Calculated properties

Compound & Case & Method & Remark & Result \\
\hline
second transition state in the aqueous cleavage of the Si-O bond of Si(CH2CH2CF3)(OH)2-OSiH3 (a cluster model of a low-k film or a silane's monolayer) by HF2⁻ & 3 further explicit waters, etchant at 1 mol/L, associative path; at this point: Si-O breaks and H transfer & ωB97M-V/SMD//B3LYP-D4 & - & Si-O Wiberg bond order (bond to the leaving group) 0.39; intrinsic atomic orbital charge on the central Si 1.82 e; intrinsic atomic orbital charge on the leaving O -0.93 e \\
homogeneous gas reaction Nb(CH3)3Cl2 + SiCl2 → Nb(SiCl3)(CH3)3Cl (bond insertion) & - & collision-limit rate theory on CCSD(T)//ωB97X-D3(BJ) & the same calculation in ωB97M-V missed its lab check on rates; no saddle was found, and the real rate may be far lower; may be far slower at low pressure & log10 of an upper bound on the rate constant in cm³ molecule⁻¹ s⁻¹ (100 °C, high-pressure limit) -9.6; log10 of an upper bound on the rate constant in cm³ molecule⁻¹ s⁻¹ (200 °C, high-pressure limit) -9.5; log10 of an upper bound on the rate constant in cm³ molecule⁻¹ s⁻¹ (300 °C, high-pressure limit) -9.5; log10 of an upper bound on the rate constant in cm³ molecule⁻¹ s⁻¹ (400 °C, high-pressure limit) -9.5 \\